Within PBE0-D3(BJ)//ωB97X-D3(BJ), the gas-phase dissociative ionization e⁻ + MoO2Cl2(OMe2) → MoO2Cl2⁺ + Me2O + 2 e⁻ (remark: not checked against measurements) is found to have a thermochemical reaction threshold ΔE(0 K) of 11.89 eV.
dissociative ionization of gaseous CHF2CN into CHFCN + F⁺ + 2 e⁻ by electron impact (parent molecule: difluoroacetonitrile) was studied in B2GP-PLYP-D3(BJ)//ωB97X-D3(BJ) (remark: this method's mean absolute error is over its lab check's limit), where its thermochemical reaction threshold ΔE(0 K) equals 21.87 eV.
the gas-phase dissociative electron attachment e⁻ + MeNHNH2 → NHMe + NH2⁻ (parent molecule: methylhydrazine) was studied in B2GP-PLYP-D3(BJ)//ωB97X-D3(BJ) (remark: not checked against measurements), where its thermochemical reaction threshold ΔE(0 K) equals 1.94 eV.
the gas-phase dissociative electron attachment e⁻ + TiCpBr2 → TiCpBr⁻ + Br was studied in B2GP-PLYP-D3(BJ)//ωB97X-D3(BJ) (remark: not checked against measurements; a ground state's spin is unsure), where its thermochemical reaction threshold ΔE(0 K) equals 3.27 eV.
Within ωB97M-V//ωB97X-D3(BJ), the gas-phase dissociative electron attachment e⁻ + 4-ClC6H4NH2 → C6H6N (SMILES Nc1cc[c]cc1) + Cl⁻ (parent molecule: 4-chloroaniline) (remark: not checked against measurements) is found to have a thermochemical reaction threshold ΔE(0 K) of 0.67 eV.
Within ωB97M-V//ωB97X-D3(BJ), the gas-phase dipolar dissociation e⁻ + CoH → Co⁺ + H⁻ + e⁻ (remark: not checked against measurements) is found to have a thermochemical reaction threshold ΔE(0 K) of 9.32 eV.
Within CCSD(T)//ωB97X-D3(BJ), dissociative ionization of gaseous HCS into CS + H⁺ + 2 e⁻ by electron impact (remark: not checked against measurements) is found to have a thermochemical reaction threshold ΔE(0 K) of 15.71 eV.
the gas-phase dissociative electron attachment e⁻ + Cu(nacnac)(PH3) → Cu(PH3)⁻ (as loosely held pieces) + nacnac (nacnac: N,N'-dimethyl-2,4-pentanediiminato) was studied in ωB97M-V//ωB97X-D3(BJ) (remark: not checked against measurements), where its thermochemical reaction threshold ΔE(0 K) equals 3.30 eV.
Within B2GP-PLYP-D3(BJ)//ωB97X-D3(BJ), the gas-phase dissociative electron attachment e⁻ + Hnacnac → CH3NC(CH3)CHCCH3⁻ + NHMe (parent molecule: N,N'-dimethyl-2,4-pentanediimine (enamine)) (remark: not checked against measurements) is found to have a thermochemical reaction threshold ΔE(0 K) of 3.23 eV.
the gas-phase dissociative ionization e⁻ + MoCpMe(CO) → MoCpMe + CO⁺ + 2 e⁻ was studied in PBE0-D3(BJ)//ωB97X-D3(BJ) (remark: not checked against measurements; a ground state's spin is unsure), where its thermochemical reaction threshold ΔE(0 K) equals 15.73 eV.
Within B2GP-PLYP-D3(BJ)//ωB97X-D3(BJ), the electron-induced heterolytic cleavage TeI4 → TeI3⁺ + I⁻ in the gas phase (remark: not checked against measurements) is found to have a thermochemical reaction threshold ΔE(0 K) of 5.47 eV.
the gas-phase dissociative ionization e⁻ + GaMe2(CH2Ph) → GaMe2⁺ + CH2Ph + 2 e⁻ was studied in r2SCAN-D4//ωB97X-D3(BJ) (remark: not checked against measurements), where its thermochemical reaction threshold ΔE(0 K) equals 8.49 eV.
Within B2GP-PLYP-D3(BJ)//ωB97X-D3(BJ), the gas-phase dissociative electron attachment e⁻ + GaMeF2 → GaF2⁻ + CH3 (remark: not checked against measurements) is found to have a thermochemical reaction threshold ΔE(0 K) of 0.44 eV.
Within PBE0-D3(BJ)//ωB97X-D3(BJ), dissociative ionization of gaseous PbH2 into PbH + H⁺ + 2 e⁻ by electron impact (remark: not checked against measurements) is found to have a thermochemical reaction threshold ΔE(0 K) of 15.73 eV.
Within ωB97M-V//ωB97X-D3(BJ), the gas-phase dissociative ionization e⁻ + PMe2(NHMe) → PMe(NHMe)⁺ + CH3 + 2 e⁻ (remark: not checked against measurements) is found to have a thermochemical reaction threshold ΔE(0 K) of 9.31 eV.
the electron-induced heterolytic cleavage MnO2F → MnOF⁺ + O⁻ in the gas phase was studied in B2GP-PLYP-D3(BJ)//ωB97X-D3(BJ) (remark: not checked against measurements; a ground state's spin is unsure; spin-contaminated), where its thermochemical reaction threshold ΔE(0 K) equals 13.30 eV.
the gas-phase dissociative electron attachment e⁻ + VO(OMe)2 → VO(OMe) + OCH3⁻ was studied in ωB97M-V//ωB97X-D3(BJ) (remark: not checked against measurements; unsure, as CCSD(T) disagrees), where its thermochemical reaction threshold ΔE(0 K) equals 2.63 eV.
the electron-induced heterolytic cleavage RhBr3 → RhBr2⁺ + Br⁻ in the gas phase was studied in r2SCAN-D4//ωB97X-D3(BJ) (remark: not checked against measurements; a ground state's spin is unsure), where its thermochemical reaction threshold ΔE(0 K) equals 8.03 eV.
Within B2GP-PLYP-D3(BJ)//ωB97X-D3(BJ), the gas-phase dissociative electron attachment e⁻ + LuOF → LuO⁻ + F (remark: not checked against measurements) is found to have a thermochemical reaction threshold ΔE(0 K) of 4.11 eV.
the gas-phase dissociative ionization e⁻ + CF3CF=CHF → CF3CCHF⁺ (rearranged) + F + 2 e⁻ (parent molecule: (Z)-1,2,3,3,3-pentafluoropropene) was studied in PBE0-D3(BJ)//ωB97X-D3(BJ), where its thermochemical reaction threshold ΔE(0 K) equals 12.77 eV.
Within ωB97M-V//ωB97X-D3(BJ), the gas-phase dissociative electron attachment e⁻ + CF3COMe → CF3 + CH3CO⁻ (parent molecule: 1,1,1-trifluoroacetone) (remark: not checked against measurements) is found to have a thermochemical reaction threshold ΔE(0 K) of 3.25 eV.
the gas-phase dissociative electron attachment e⁻ + InCl3(NH3) → InCl3⁻ + NH3 was studied in B2GP-PLYP-D3(BJ)//ωB97X-D3(BJ) (remark: not checked against measurements), where its thermochemical reaction threshold ΔE(0 K) equals -1.18 eV.
the gas-phase dissociative electron attachment e⁻ + BMe2(PH3) → BMe(PH3) + CH3⁻ was studied in B2GP-PLYP-D3(BJ)//ωB97X-D3(BJ) (remark: not checked against measurements; a ground state's spin is unsure), where its thermochemical reaction threshold ΔE(0 K) equals 3.93 eV.
Within PBE0-D3(BJ)//ωB97X-D3(BJ), the gas-phase ion-pair dissociation e⁻ + CF3CF=CHF → CHFCFCF2⁺ + F⁻ + e⁻ (parent molecule: (Z)-1,2,3,3,3-pentafluoropropene) (remark: not checked against measurements) is found to have a thermochemical reaction threshold ΔE(0 K) of 9.55 eV.